First-principles data

Crystal, Symmetry, Theory, Result
YCuMgSe3, Cmcm, r2SCAN, electron mass (along a) 0.37 m_e; electron mass (along c) 2.0 m_e; electron mass (along b) 2.5 m_e
C9H11Cl3N2O3, P-1, r2SCAN+rVV10, electron mass (at 11° from [110]) 7.0 m_e; electron mass (at 23° from c) 11 m_e; electron mass (at 23° from [1−11]) 43 m_e
K3Ac2PuO6, C2/m, r2SCAN, electron mass (at 5° from a) 0.87 m_e; electron mass (at 5° from the normal to the ab plane) 1.1 m_e; electron mass (along b) 1.9 m_e
ilmenite-type CaSnO3, -, r2SCAN, electron mass (in the ab plane) 0.37 m_e; electron mass (along c) 0.46 m_e